DFT results

When YAlCl6 (C2, #5) is calculated with vdW-DF-C09 (remark: doubtful: it includes the strain energy of another functional's geometry), the heat of formation is -2.33 eV/atom.

When manganese niobate (MnNb2O6) (P42/mnm, #136) (same cell size and shape as CuNb2O6) is calculated with HSE06, the net magnetic moment μ is 0.56 μ_B/atom.

When LiP3O8 (C2/m, #12) is calculated with PBEsol, the average volume per atom is 11.5 Å^3/atom.

When higher manganese silicide Mn4Si7 (under uniaxial strain of -0.8% in the [001] direction) is calculated with AM05, the directionally averaged hole effective mass (harmonic mean) is 1.832 m0.

We ran HSE06 on 2H-ScCuO2 (P63/mmc, #194) (under +4.5% shear between [11-20] and [1-100]) and found that its average nearest-neighbor distance is 1.902 Å, its shortest O–neighbor distance in the first coordination shell is 1.836 Å and its distance from O to its farthest first-shell neighbor is 1.836 Å.

We ran HSE06 on Sc3Cu4 (I4/mmm) (-1.6% biaxial strain in the (001) plane) and found that its net magnetic moment μ is 0.15 μ_B/atom.

When RbK2Cu3Sb2 (R-3m, #166) (same cell size and shape as RbK2Cu3As2) is calculated with PET-MAD-S 1.6 (machine-learned potential), the K_0 is 40 GPa.

When Ni3In2 (P-3m1, #164) is calculated with TM, the average volume per atom is 15.2 Å^3/atom.

We ran SevenNet-0 (machine-learned potential) on Ir3Ru4 (Imm2, #44) and found that its heat of formation is 0.00 eV/atom.

When RbInI4O12 (C2, #5) is calculated with HSE06, the theoretical E_g is 4.65 eV.

We ran r²SCAN on TiIr (Pm-3m, #221) and found that its heat of formation is -0.86 eV/atom.

When Zn2LiGaSe4 (Amm2, #38) is calculated with r²SCAN, the heat of formation is -0.90 eV/atom.